DFT results

Calculations on Si at the Σ7 (21-30)[0001] symmetric tilt grain boundary in hcp Ru (one solute atom per 0.61 nm²) with RPBE (remark: the same calculation in r2SCAN missed its lab check) yield a segregation energy from a substitutional site in bulk Ru (negative if bound) (most stable site) of -1.31 eV.